First-principles data

Crystal & Symmetry & Case & Theory & Remark & Result \\
\hline
tetragonal Sc$_{3}$Co$_{2}$Ga & No. 123 & $\mathrm{Vac_{Sc}}$[0] center (13-fold site), 24-atom supercell & HSEsol & doubtful & total spin magnetic moment of the cell 3.108 Bohr magnetons \\
MgCu2SiS2Se2 & C2 & As substituting for S, 1 in 8 & LDA & doubtful: it includes the strain energy of another functional's geometry & substitution energy E$_{sub}$ 2.03 eV \\
cubic ScNiSn & No. 216 & - & r²SCAN & - & electronic DOS in a window of about ±0.4 eV centered on the Fermi energy 0.894 states/eV per atom \\
hexagonal Sc$_{3}$ZnAl$_{3}$Ge$_{2}$ & No. 189 & - & HSE06 & - & computed band-gap energy 0.00 eV \\
Nb6Zn7 & R-3m & Ga substituting for Zn (6-fold site), 1 in 28 & r²SCAN+D3(BJ)+SOC & - & electronic DOS in a window of about ±0.4 eV centered on the Fermi energy 0.579 states/eV per atom \\
Ti2GaN & P63/mmc & V substituting for Ga, 1 in 8 & r²SCAN+rVV10 & - & electronic DOS in a window of about ±0.4 eV centered on the Fermi energy 0.438 states/eV per atom; spin polarization ratio near the Fermi energy -2.19 %; total spin magnetic moment of the cell 2.422 Bohr magnetons; largest atomic spin magnetic moment 2.157 Bohr magnetons \\
K3NbO2S2 & Fmm2 & - & HISS & - & CBM effective mass 1.04 m_0 \\
rhombohedral In$_{7}$P$_{6}$Sb & No. 160 & $\mathrm{Vac_{P}}$[0] center (site 2 of 6), 42-atom supercell & r²SCAN+D3(BJ)-ATM & doubtful: the moment doesn't fit the electron count, so bands are partly filled on this k-mesh & total spin magnetic moment of the cell 0.625 Bohr magnetons; largest atomic spin magnetic moment 0.063 Bohr magnetons \\
rhombohedral ScSnO$_{2}$ & No. 166 & $\mathrm{Sn_{i}}$[0] center, pure-element reservoirs, 28-atom supercell & PBEsol & doubtful & ΔE$_{f}$ 3.51 eV \\
RuCu8 & I4/mmm & - & PBEsol & - & Debye temperature from elastic constants 351.1 K \\
trigonal YGa$_{3}$Al$_{2}$ & No. 164 & (10$\bar{1}$0) surface, film thickness 11.7 Å & HSE12 & - & electronic DOS in a window of about ±0.2 eV centered on the Fermi energy 0.301 states/eV per atom \\
YNi$_{2}$Ga & - & (11$\bar{2}$0) surface slab, thickness ≈ 12 Å, indices referred to the ordered cell, Sn substituted for the outermost Ga & r²SCAN & - & work function 4.34 eV \\
hexagonal LiSrP & No. 187 & (11$\bar{2}$0) surface, film thickness 10.6 Å & HSE06 & - & computed minimum direct band gap 0.983 eV \\
tetragonal ordered CdSi$_{0.5}$Ge$_{0.5}$P$_{2}$ & No. 82 & - & SevenNet-0 (machine-learned potential) & - & polycrystalline transverse sound velocity 2.261 km s⁻¹; Debye temperature from elastic constants 268.3 K \\
tetragonal SrCuMnGe$_{2}$ & No. 119 & (100) surface, film thickness 8.4 Å & HSE06 & - & computed band-gap energy 0.00 eV \\
trigonal CsHgInCl$_{6}$ & No. 149 & (11$\bar{2}$0) surface, film thickness 10.1 Å & PBEsol & - & electron affinity 4.47 eV \\
Nb8As3P5 & Pmm2 & Ta substituting for Nb (site 8 of 8), 6.25% Ta & r²SCAN+SOC & - & electronic DOS in a window of about ±0.4 eV centered on the Fermi energy 0.240 states/eV per atom \\
trigonal ordered Ge$_{1.5}$Si$_{1.5}$N$_{4}$ & No. 143 & - & PBEsol & - & elastic constant C$_{13}$ 118.0 GPa; elastic constant C$_{33}$ 381.9 GPa; elastic constant C$_{44}$ 103.0 GPa; ν$_{VRH}$ 0.270; empirically predicted hardness H$_{V}$ 16.51 GPa \\
chalcopyrite-type zinc tin diphosphide & - & $\mathrm{F_{P}}$ center, substituted fraction x = 1/16 & LDA & doubtful: it includes the strain energy of another functional's geometry & substitution energy E$_{sub}$ -2.35 eV \\
monoclinic ordered ZnS$_{0.2}$Te$_{0.8}$ & No. 8 & $\mathrm{P_{Te}}$ center (site 2 of 2), substituted fraction x = 1/12 & HSE06 & - & computed largest E$_{g}$ near the Fermi energy 1.711 eV; computed energy of the lowest unoccupied state relative to the highest occupied state 0.000 eV \\
orthorhombic AuSnSb$_{2}$ & No. 65 & (100) surface, film thickness 5.9 Å & vdW-DF3-opt2 & - & work function 3.85 eV \\
tetragonal MgAg$_{2}$GeS$_{4}$ & No. 82 & (100) surface, film thickness 14.1 Å & PBEsol & - & ionization energy 6.12 eV \\
tetragonal Ba$_{2}$F$_{2}$BrI & No. 99 & $\mathrm{Te_{Br}}$ center, substituted fraction x = 1/4 & r²SCAN & doubtful: two programs disagree under PBEsol & largest atomic spin magnetic moment 0.717 Bohr magnetons \\
monoclinic InGaS$_{2}$Se & No. 8 & (010) surface, film thickness 7.6 Å & r²SCAN & - & computed band-gap energy 2.35 eV \\
orthorhombic TaNi$_{2}$Au & No. 69 & - & PBEsol & - & V/N 13.6 A^3/atom \\
monoclinic In$_{2}$Al$_{2}$BAs$_{3}$P$_{2}$ & No. 8 & - & TASK & - & computed band-gap energy 0.77 eV \\
tetragonal Sc$_{4}$FeGa$_{3}$ & No. 123 & - & PBEsol & - & computed band-gap energy 0.00 eV \\
ZrSn3S4Se4 & C2/m & I substituting for S (next to 2 Sn and 1 Zr), 1 in 8 & r²SCAN+SOC & doubtful: it includes the strain energy of another functional's geometry & substitution energy E$_{sub}$ 0.16 eV \\
CoPtCu4 & P-3m1 & (10-10) surface, 13.5 Å film & r²SCAN & - & electronic DOS in a window of about ±0.2 eV centered on the Fermi energy 0.474 states/eV per atom; spin polarization ratio near the Fermi energy -30.01 %; largest atomic spin magnetic moment 1.974 Bohr magnetons \\
tetragonal La$_{2}$NBi & No. 129 & (100) surface, film thickness 4.8 Å & r²SCAN & - & electron affinity 2.28 eV \\
orthorhombic Pd$_{5}$Au$_{2}$Ag & No. 55 & $\mathrm{Ag_{Au}}$[0] center, pure-element reservoirs, 32-atom supercell & LDA & doubtful: it includes the strain energy of another functional's geometry & ΔE$_{f}$ 0.16 eV \\
rhombohedral ordered Sc$_{0.25}$In$_{0.25}$Al$_{0.5}$N & No. 166 & $\mathrm{P_{N}}$ center (site 4 of 5), doped with 3.12% phosphorus & PBEsol & - & computed largest E$_{g}$ near the Fermi energy 0.857 eV; computed energy of the lowest unoccupied state relative to the highest occupied state 0.857 eV \\